First-principles data

WC gives Ba$_{2}$Ca$_{2}$P$_{2}$O (I4/mmm) a calculated smallest direct gap of 0.484 eV.

WC predicts that Sn$_{3}$GeO$_{8}$ (P$\bar{4}$m2) (-1% (110) biaxial strain) has a calculated smallest direct gap of 1.696 eV.

HISS gives RaAuSF (P4/nmm) a calculated smallest direct gap of 1.632 eV and a hole mass (harmonic mean over directions) of 0.768 m_e.

r2SCAN50 predicts that Ga$_{2}$S$_{2}$Te (I4$_{1}$md) ((110)-plane biaxial strain: +1.5%, cell clamped out of plane) has a calculated smallest direct gap of 5.520 eV.

HISS+SOC predicts that AgAlCl3Br (P1) (on the lattice of AgGaCl3Br) has a calculated smallest direct gap of 5.753 eV.

HSE06 predicts that TiHf$_{3}$S$_{5}$Se$_{3}$ (P3m1) has a calculated smallest direct gap of 0.715 eV and a hole mass (harmonic mean over directions) of 0.273 m_e.

AK13 predicts that Al$_{3}$NAs$_{2}$ (I$\bar{4}$m2) (under 16 GPa) has a calculated smallest direct gap of 1.434 eV.

LDA predicts that CIN (R3m) (under 1 GPa) has a calculated smallest direct gap of 3.705 eV.

M08-HX gives CdAl$_{4}$P$_{4}$Se (R3m) a calculated smallest direct gap of 5.294 eV.

PBEsol gives Li$_{4}$BaBi$_{2}$ (R$\bar{3}$m) a calculated smallest direct gap of 0.725 eV.

GW (G0W0@PBE) predicts that Li2O (Fm-3m) (+4.5% uniaxial strain along [111]) has a calculated smallest direct gap of 7.507 eV.

PBEsol predicts that zinc-blende ZnS (F-43m) (+2% uniaxial strain along [110]) has a calculated smallest direct gap of 1.997 eV. Experimentally, unstrained ZnS (β, F-43m) has a band gap of 3.6 eV (0 K).

HSE06 gives HgIn$_{4}$As$_{4}$S (R3m) a calculated smallest direct gap of 0.320 eV.

LDA gives Cs$_{2}$GeCl$_{2}$Br$_{2}$ (I4/mmm) a calculated smallest direct gap of 1.573 eV.

r2SCAN+SOC predicts that Mg$_{2}$Cd$_{3}$Se$_{5}$ (R$\bar{3}$m) has a calculated smallest direct gap of 0.889 eV.

PBE0 gives ScIn$_{2}$N$_{3}$ (P$\bar{3}$m1) (-1.5% (0001) biaxial strain) a calculated smallest direct gap of 2.975 eV.

LDA gives LaY$_{3}$Pd$_{4}$O$_{10}$ (Pm) (-2.4% (001) biaxial strain) a calculated smallest direct gap of 1.414 eV.

DSH predicts that Cs$_{3}$TaO$_{2}$S$_{2}$ (Imm2) (under 2 GPa) has a calculated smallest direct gap of 5.814 eV.

PBE0 gives PdAg$_{2}$F$_{6}$ (P$\bar{3}$1m) a calculated smallest direct gap of 3.027 eV.

HSE06 predicts that Ga3ScO6 (R-3) has a calculated smallest direct gap of 4.505 eV.

HSE06 predicts that Ca$_{3}$SnSe$_{4}$ (P4/mmm) (-0.8% (001) biaxial strain) has a calculated smallest direct gap of 0.656 eV, an energy relative to the unstrained cell of 1.426 meV/atom and a mean in-plane stress, positive in tension of -1.098 GPa.

evGW@r2SCAN predicts that Na$_{4}$BaSb$_{2}$ (R$\bar{3}$m) has a calculated smallest direct gap of 1.652 eV.

DD-r2SCANH predicts that RbTl2InBr4 (P2/m) has a calculated smallest direct gap of 3.489 eV.

MN15-L gives Li3Cl2At (Imm2) (+1.2% biaxial strain in the (001) plane) a calculated smallest direct gap of 3.331 eV.